optB88-vdW run on Ru3Ga2B2 [Cmmm], on the lattice of Ru3Al2B2 finished: computed energy band gap = 0.00 eV
LDA run on tetragonal Be8CoIrAl2 [P-4m2, #115], at 6 GPa finished: computed lowest direct bandgap = 0.675 eV
WC run on tetragonal Ba3ZnAs2O [P4/mmm, #123] (remark: doubtful: it includes the strain energy of another functional's geometry) finished: ΔE_f = -1.20 eV/atom
PBEsol run on Cu2HfSSe2 [C2/m], +1.2% uniaxial strain along [010] finished: volume = 19.5 Å3/atom
PBEsol run on orthorhombic C2N2S3 [Pnma, #62] (remark: doubtful: it includes the strain energy of another functional's geometry) finished: ΔE_f = 0.44 eV/atom
r2SCAN run on monoclinic Sc3As2Se [C2/m, #12], C2/m-ordered finished: ΔE_f = -1.74 eV/atom
vdW-DF run on hexagonal Ti5Pb3 [P63/mcm, #193], [0001] axis strained uniaxially by +1.2% finished: density of states N(E) averaged over approximately E_F ± 0.4 eV = 1.081 states/eV per atom
PBEsol run on KPrS2 [R-3m] finished: spin polarisation near the Fermi level = 100 %, largest single-site spin moment (m_max) = 1.904 μ_B